monoclinic Sc17CO6N10 (C2/m) by r2SCAN, from the optical spectrum → Drude plasma energy ħω_p 4.28 eV
Li2Bi2Nb2O9 (P-3c1) by HSEsol → formation energy -2.12 eV/atom
MgAs2Te2Se2 (Pnma) by DFT-HSE06 → computed direct gap Eg^dir 1.12 eV
RbBaSb (P63/mmc), (11-24) surface by DFT-r2SCAN → surface energy 0.35 J m⁻²